| Crystal | Space group | System | Functional | max. long-lived d moment (PM state) [Bohr magnetons] | Largest instantaneous d-electron local moment [Bohr magnetons] | Quasi-particle mass in units of the bare band mass |
|---|---|---|---|---|---|---|
| Ni$_5$Cu | P4/mmm | on the lattice of Ni5Ag | PBEsol+DMFT | 0.392 | 1.048 | 2.602 |